Computed values

At the r2SCAN+D3(BJ) level, zirconium(IV) molybdate (ZrMo2O8) in P-3m1 (-1% [1-100] uniaxial strain) (remark: doubtful: it relaxed to a cell whose proportions differ from the given one's by over 8%) shows a calculated smallest direct gap of 3.588 eV.
At the GW (G0W0@PBEsol) level, CsCl-type cobalt monosilicide (-4.5% (001) biaxial strain) shows a density of states within about 0.2 eV of the Fermi level of 0.636 states/eV per atom and a spin polarisation near the Fermi level of 27.71 %.
At the PET-OMat-S (machine-learned potential) level, Ta4NbV3Fe4 in P2/m shows a bulk modulus of 191 GPa.
At the BEEF-vdW level, KCdN3O6 in R3 shows an energy of formation of -0.7 eV/atom.
According to r2SCANh, MgCu2HfTe4 in I-42m has a calculated band gap of 1.8 eV.
According to HSE06+D3, C11H7N in P21 (external pressure of 3 GPa) has a longest distance from N to its first shell of neighbours of 1.156 Å and a change in volume of -15.89 %.
At the PBEsol+D3 level, Li2PbF6 in R3 (remark: doubtful) shows a hole mass (harmonic mean over directions) of 5.080 m_e.
At the HSE level, Sr4TiGeO8 in Cmmm (using the Sr4SiGeO8 cell parameters) shows a calculated smallest direct gap of 4.861 eV.